First-principles data

Within HSE06//r2SCAN+rVV10, Cl-substituted a-HfO2 (initially bare, 0.8 O nm⁻² replaced, 2 Cl for each) (1.20 nm^2 surface supercell) (remark: one patch of a glass that a learned potential made) is found to have a vacuum-level shift ΔE_vac from the unmodified surface, with the slab-interior potential as reference of 0.52 eV.
the surface obtained by adsorbing 0.9 HBr per nm² on the bare (101) face of anatase TiO2 (1.16 nm^2 surface supercell) was studied in RPBE//r2SCAN+rVV10, where its vacuum-level shift ΔE_vac from the unmodified surface, with the slab-interior potential as reference equals 0.35 eV.
Within HSE06//r2SCAN+rVV10, Si(111) with one H on every top Si atom after H→Br exchange of 7.8 per nm² (1.15 nm^2 surface supercell) (remark: r2SCAN+rVV10 missed its lab check on level shifts) is found to have a vacuum-level shift ΔE_vac from the unmodified surface, with the slab-interior potential as reference of 0.85 eV.
AlN(10-10), with one NH2 on each top Al and one H on each top N, after adsorbing 8.6 HF per nm² (0.93 nm² cell) was studied in RPBE//r2SCAN+rVV10 (remark: a rebuilt layer, which a real surface needn't reach), where its vacuum-level shift ΔE_vac from the unmodified surface, with the slab-interior potential as reference equals -0.19 eV.